Calculated properties

At the r2SCAN+rVV10 level, the (201) Sn₃RbTe₄ surface [Cmmm, No. 65] shows a surface energy σ of 0.22 J/m2. According to r²SCAN, the (001) C38-type AlMnGe surface has a vacuum work function of 4.65 eV. According to r²SCAN, ThSiO₄ [P2₁/c, No. 14] has a G of 71 GPa and an E-modulus of 187 GPa. At the PBEsol level, LaBaO [P4/nmm, No. 129] shows a calculated density of 4.42 g/cm³, an E_hull (compound itself excluded from the hull) of 111 meV/atom and a density of states at the Fermi level of 0.77 per eV per atom.